Computed values

crystal, system, method, remark, result
F⁻-induced Si–N bond scission in the SiCN model cluster Si(NH₂)₃-N(CH₃)SiH₃ in water, "extra explicit waters: 3, etchant: 1 M, mechanism: associative", r2SCAN-D4/SMD//B3LYP-D4, this method missed its lab check; the change with temperature is unreliable; ωB97M-V's Si-N barriers are far below those from measured etch rates, per-bond log10 TST rate (rate in s⁻¹) for 1 M etchant at T = 80 °C 1.4
aqueous SiH₃-Cl + F⁻ reaction (Si–Cl scission), "extra explicit waters: 3, etchant: 1 M, mechanism: associative", r2SCAN-D4/SMD//B3LYP-D4, "this method missed its lab check; the change with temperature is unreliable; rough, as its top isn't a saddle", per-bond log10 TST rate (rate in s⁻¹) for 1 M etchant at T = 80 °C 7.5
aqueous Si-Br bond breaking on post-halogen-etch Si (SiH(SiH₃)₂-Br cluster) with HF as the attacking species, "3 more waters included explicitly, 1 mol dm⁻³ etchant, proceeds directly with no adduct", r2SCAN-D4/SMD//B3LYP-D4, "this method missed its lab check; the change with temperature is unreliable; rough, as its top isn't a saddle", per-bond log10 TST rate (rate in s⁻¹) for 1 M etchant at T = 80 °C 6.9
"reaction Si(OH)₃-OH + F⁻ (Si–O cleavage, aq)", "extra explicit waters: 3, etchant: 1 M, mechanism: associative", ωB97M-V/C-PCM//B3LYP-D4, this method missed its lab check; the change with temperature is unreliable, per-bond log10 TST rate (rate in s⁻¹) for 1 M etchant at T = 80 °C 1.2
HF-induced splitting of the Si–N bond in a water-solvated silicon nitride cluster (SiF₃-NHSi(OH)₃), "extra explicit waters: 3, etchant: 1 M, mechanism: associative", LC-ωPBE-D3(BJ)/SMD//B3LYP-D4, this method missed its lab check; the change with temperature is unreliable; ωB97M-V's Si-N barriers are far below those from measured etch rates, per-bond log10 TST rate (rate in s⁻¹) for 1 M etchant at T = 80 °C 6.9
Ge-Si bond breaking by HF(aq) in SiGe modeled as a Ge(OH)₃-SiH₃ cluster, "extra explicit waters: 3, etchant: 1 M, mechanism: associative", LC-ωPBE-D3(BJ)/SMD//B3LYP-D4, this method missed its lab check; the change with temperature is unreliable; ωB97M-V's barriers for Ge and SiGe are far above those from measured etch rates, per-bond log10 TST rate (rate in s⁻¹) for 1 M etchant at T = 80 °C -15.5
the aqueous cleavage of the Si-Si bond of SiH2(OH)-SiH2OH (a cluster model of silicon) by F⁻, "3 further explicit waters, etchant at 1 mol/L, associative path", LC-ωPBE-D3(BJ)/SMD//B3LYP-D4, this method missed its lab check; the change with temperature is unreliable, per-bond log10 TST rate (rate in s⁻¹) for 1 M etchant at T = 80 °C -1.5
the aqueous cleavage of the Si-N bond of Si(NH2)3-N(SiH3)2 (a cluster model of silicon nitride) by H2SO4, "3 further explicit waters, etchant at 1 mol/L, its parts already together, associative path", LC-ωPBE-D3(BJ)/SMD//B3LYP-D4, "this method missed its lab check; the change with temperature is unreliable; probably overstates the barrier, as another protonated group would leave first; ωB97M-V's Si-N barriers are far below those from measured etch rates", log10 of the pseudo-first-order Eyring rate constant per bond in s⁻¹ at 80 °C and 1 mol/L preassociated etchant 1.1; log10 of the pseudo-first-order Eyring rate constant per bond in s⁻¹ at 160 °C and 1 mol/L preassociated etchant 3.2
Si-O bond breaking by HCl(aq) in SiO₂ modeled as a Si(OH)₂F-OSiH₃ cluster, "extra explicit H2O: 3, etchant: 1 mol/L, preassociated, pathway: direct, no adduct", PBE0-D3(BJ)/SMD//B3LYP-D4, this method missed its lab check; the change with temperature is unreliable, log10 of the pseudo-first-order Eyring rate constant per bond in s⁻¹ at 80 °C and 1 mol/L preassociated etchant -1.9
reaction of the NH₂O⁻ anion with SiF₃–OSiH₃ (model compound for SiO₂) that cleaves the Si–O linkage in water, "extra explicit waters: 3, etchant: 1 M, mechanism: associative", DLPNO-CCSD(T)/CBS//B3LYP-D4 plus ωB97M-V/SMD solvation, this method missed its lab check; the change with temperature is unreliable, per-bond log10 TST rate (rate in s⁻¹) for 1 M etchant at T = 80 °C 3.5
H₃O⁺-mediated Sn–O bond hydrolysis in Sn(OH)₃–OSn(OH)₃ (SnO₂ cluster model) in aqueous solution, "explicit solvation by 4 extra waters, 1 molar etchant, hydrolytic mechanism", ωB97M-V/C-PCM//B3LYP-D4, "this method missed its lab check; the change with temperature is unreliable; the metal has fewer neighbors than in many solids, so may react far more easily than its film; the metal may hold too few waters; ωB97M-V's barriers on metals are below measured ones; forms with a further bridge, which can be much lower, were left out", per-bond log10 TST rate (rate in s⁻¹) for 1 M etchant at T = 80 °C 7.3; per-bond log10 TST rate (rate in s⁻¹) for 1 M etchant at T = 160 °C 8.3
NH₃-assisted Ta-O hydrolysis step in aqueous etching of Ta₂O₅ (modeled by the TaO(OH)₂-OTaO(OH)₂ cluster), "explicit solvation by 3 extra waters, 1 molar etchant, hydrolytic mechanism", LC-ωPBE-D3(BJ)/SMD//B3LYP-D4, "this method missed its lab check; the change with temperature is unreliable; rough, as its top isn't a saddle; the metal has fewer neighbors than in many solids, so may react far more easily than its film; the metal may hold too few waters; ωB97M-V's barriers on metals are below measured ones; forms with a further bridge, which can be much lower, were left out", per-bond log10 TST rate (rate in s⁻¹) for 1 M etchant at T = 80 °C 3.4
HF-promoted Si–N hydrolysis of the silicon nitride model cluster Si(NH₂)₂(OH)-NHSiH₃ in water, "extra explicit waters: 3, etchant: 1 M, mechanism: associative", ωB97M-V/C-PCM//B3LYP-D4, "this method missed its lab check; the change with temperature is unreliable; probably overstates the barrier, as another protonated group would leave first; ωB97M-V's Si-N barriers are far below those from measured etch rates", per-bond log10 TST rate (rate in s⁻¹) for 1 M etchant at T = 80 °C 4.0
Si–Si bond scission by OH⁻ in water for the silicon model cluster Si(SiH₃)₃–SiH₃, "3 more waters included explicitly, 1 mol dm⁻³ etchant, proceeds directly with no adduct", LC-ωPBE-D3(BJ)/SMD//B3LYP-D4, this method missed its lab check; the change with temperature is unreliable, per-bond log10 TST rate (rate in s⁻¹) for 1 M etchant at T = 80 °C 0.0
the aqueous cleavage of the Si-O bond of Si(OH)F2-OSiH3 (a cluster model of SiO2) by two HF, "3 further explicit waters, etchant at 1 mol/L, its parts already together, associative path", PBE0-D3(BJ)/SMD//B3LYP-D4, this method missed its lab check; the change with temperature is unreliable, log10 of the pseudo-first-order Eyring rate constant per bond in s⁻¹ at 80 °C and 1 mol/L preassociated etchant 5.4
aqueous cleavage of the Sb-O bond of Sb(OH)2-OSb(OH)2 (a cluster model of the native oxide of a III-V compound of Sb) by F⁻, "extra explicit waters: 3, etchant: 1 M, mechanism: associative", r2SCAN-D4/SMD//B3LYP-D4, this method missed its lab check; the change with temperature is unreliable, per-bond log10 TST rate (rate in s⁻¹) for 1 M etchant at T = 80 °C 4.4
Si-H bond oxidation by aqueous peracetic acid (Si cluster model SiH₂(SiH₃)-H), "explicit solvation by 3 extra waters, 1 molar etchant, oxidation in more than one elementary step", ωB97M-V/C-PCM//B3LYP-D4, this method missed its lab check; the change with temperature is unreliable, per-bond log10 TST rate (rate in s⁻¹) for 1 M etchant at T = 80 °C -11.1
the aqueous cleavage of the Si-N bond of Si(NHSiH3)(NH2)2-NH2 (a cluster model of silicon nitride) by OH⁻, "3 further explicit waters, etchant at 1 mol/L, associative path", DLPNO-CCSD(T)/CBS//B3LYP-D4 plus ωB97M-V/SMD solvation, this method missed its lab check; the change with temperature is unreliable; ωB97M-V's Si-N barriers are far below those from measured etch rates, per-bond log10 TST rate (rate in s⁻¹) for 1 M etchant at T = 80 °C 1.4
aqueous cleavage of the Si-H bond of Si(SiH3)(PH2)(OH)-H (a cluster model of silicon with phosphorus) by F⁻, "extra explicit waters: 3, etchant: 1 M, mechanism: associative", r2SCAN-D4/SMD//B3LYP-D4, "this method missed its lab check; the change with temperature is unreliable; rough, as its top isn't a saddle", per-bond log10 TST rate (rate in s⁻¹) for 1 M etchant at T = 80 °C 0.6
aqueous cleavage of the Si-O bond of Si(CH3)(OH)2-OSiH3 (a cluster model of a low-k organosilicate) by water (helped by NH4⁺), "extra explicit waters: 3, etchant: 1 M, mechanism: associative", r2SCAN-D4/SMD//B3LYP-D4, this method missed its lab check; the change with temperature is unreliable, per-bond log10 TST rate (rate in s⁻¹) for 1 M etchant at T = 80 °C -3.0
"rupture of the Si–N linkage of SiF₃-NHSiH₃, a molecular model of silicon nitride, by HF together with acetic acid in aqueous medium", "with 3 extra water molecules treated explicitly, 1 mol L⁻¹ preassembled etchant, via an associative pathway", LC-ωPBE-D3(BJ)/SMD//B3LYP-D4, this method missed its lab check; the change with temperature is unreliable; ωB97M-V's Si-N barriers are far below those from measured etch rates, log10 of the pseudo-first-order Eyring rate constant per bond in s⁻¹ at 80 °C and 1 mol/L preassociated etchant 6.3
cleavage of the SiH(OH)-Si backbond by HF₂⁻ in water on an edge of the H-capped Si10 cage model of Si(100), "extra explicit waters: 3, etchant: 1 M, mechanism: associative", LC-ωPBE-D3(BJ)/SMD//B3LYP-D4, this method missed its lab check; the change with temperature is unreliable; the vibrations don't confirm a saddle, per-bond log10 TST rate (rate in s⁻¹) for 1 M etchant at T = 80 °C -0.8
the aqueous cleavage of the Si-Sb bond of SiH2(OH)-SbH2 (a cluster model of antimony-doped silicon) by HF, "3 further explicit waters, etchant at 1 mol/L, associative path", DLPNO-CCSD(T)/CBS//B3LYP-D4 plus ωB97M-V/SMD solvation, this method missed its lab check; the change with temperature is unreliable, per-bond log10 TST rate (rate in s⁻¹) for 1 M etchant at T = 80 °C 0.9
Ge wet-etch step modeled by Ge-Ge cleavage of the Ge(GeH₃)(OH)₂-GeH₃ cluster with HCl in water, "extra explicit H2O: 3, etchant: 1 mol/L, preassociated, pathway: direct, no adduct", LC-ωPBE-D3(BJ)/SMD//B3LYP-D4, this method missed its lab check; the change with temperature is unreliable; ωB97M-V's barriers for Ge and SiGe are far above those from measured etch rates, log10 of the pseudo-first-order Eyring rate constant per bond in s⁻¹ at 80 °C and 1 mol/L preassociated etchant -9.6
cleavage of the Sn–O bond in the tin-oxo resist model cluster Sn(OH)₃-OSn(OH)₂CH₃ by aqueous H₃PO₄, "3 extra explicit H2O, [etchant] = 1 M, incoming ligand coordinates to the metal first", PBE0-D3(BJ)/SMD//B3LYP-D4, "this method missed its lab check; the change with temperature is unreliable; rough, as its top isn't a saddle; the metal has fewer neighbors than in many solids, so may react far more easily than its film; the metal may hold too few waters; ωB97M-V's barriers on metals are below measured ones; forms with a further bridge, which can be much lower, were left out", per-bond log10 TST rate (rate in s⁻¹) for 1 M etchant at T = 80 °C 6.1; per-bond log10 TST rate (rate in s⁻¹) for 1 M etchant at T = 160 °C 7.3
aqueous-phase acidic Si–F hydrolysis with H₃O⁺ in a Si(SiH₃)₃–F cluster representing silicon after halogen etching, "3 more waters included explicitly, 1 mol dm⁻³ etchant, proceeds directly with no adduct", LC-ωPBE-D3(BJ)/SMD//B3LYP-D4, "this method missed its lab check; the change with temperature is unreliable; a structure keeps a stray imaginary mode; rough, as its top isn't a saddle; probably too high, as the hydronium must stay beside the bond", per-bond log10 TST rate (rate in s⁻¹) for 1 M etchant at T = 80 °C -1.6; per-bond log10 TST rate (rate in s⁻¹) for 1 M etchant at T = 160 °C -0.6
reaction of the HF₂⁻ anion with VO(OH)₂–OVO(OH)₂ (model compound for V₂O₅) that cleaves the V–O linkage in water, "3 extra explicit H2O, [etchant] = 1 M, incoming ligand coordinates to the metal first", LC-ωPBE-D3(BJ)/SMD//B3LYP-D4, "this method missed its lab check; the change with temperature is unreliable; the metal has fewer neighbors than in many solids, so may react far more easily than its film; the metal may hold too few waters; ωB97M-V's barriers on metals are below measured ones; forms with a further bridge, which can be much lower, were left out", per-bond log10 TST rate (rate in s⁻¹) for 1 M etchant at T = 80 °C 3.9
oxidation of the Si–Ge linkage in the SiGe model compound SiH(GeH₃)(OH)–GeH₃ with AcOOH in H2O, "explicit solvation by 3 extra waters, 1 molar etchant, oxidation in more than one elementary step", ωB97M-V/C-PCM//B3LYP-D4, this method missed its lab check; the change with temperature is unreliable; ωB97M-V's barriers for Ge and SiGe are far above those from measured etch rates, per-bond log10 TST rate (rate in s⁻¹) for 1 M etchant at T = 80 °C -1.2
the aqueous cleavage of the Si-O bond of Si(OH)2F-OH by HF2⁻, "3 further explicit waters, etchant at 1 mol/L, associative path", LC-ωPBE-D3(BJ)/SMD//B3LYP-D4, this method missed its lab check; the change with temperature is unreliable, per-bond log10 TST rate (rate in s⁻¹) for 1 M etchant at T = 80 °C 5.9
"H₃PO₄-induced Si–O bond scission of the Si(OH)₃-OB(OH)₃⁻ anion, a cluster model for borosilicate glass, in water", "extra explicit waters: 3, etchant: 1 M, mechanism: associative", LC-ωPBE-D3(BJ)/SMD//B3LYP-D4, this method missed its lab check; the change with temperature is unreliable, per-bond log10 TST rate (rate in s⁻¹) for 1 M etchant at T = 80 °C 4.1; per-bond log10 TST rate (rate in s⁻¹) for 1 M etchant at T = 160 °C 3.5
the aqueous cleavage of the Y-O bond of Y(OH)2(H2O)-OSi(OH)3 (a cluster model of a silicate of Y) by HF2⁻, "3 further explicit waters, etchant at 1 mol/L, a path on which the metal first binds the new group", LC-ωPBE-D3(BJ)/SMD//B3LYP-D4, "this method missed its lab check; the change with temperature is unreliable; the metal has fewer neighbors than in many solids, so may react far more easily than its film; the metal may hold too few waters; ωB97M-V's barriers on metals are below measured ones; forms with a further bridge, which can be much lower, were left out", per-bond log10 TST rate (rate in s⁻¹) for 1 M etchant at T = 80 °C 6.6
Zr–N bond breaking by HF₂⁻(aq) in the Zr(OH)₃-NH₂ cluster model of an oxidized Zr nitride surface, "3 extra explicit H2O, [etchant] = 1 M, incoming ligand coordinates to the metal first", PBE0-D3(BJ)/SMD//B3LYP-D4, "this method missed its lab check; the change with temperature is unreliable; the metal has fewer neighbors than in many solids, so may react far more easily than its film; the metal may hold too few waters; ωB97M-V's barriers on metals are below measured ones", per-bond log10 TST rate (rate in s⁻¹) for 1 M etchant at T = 80 °C 6.4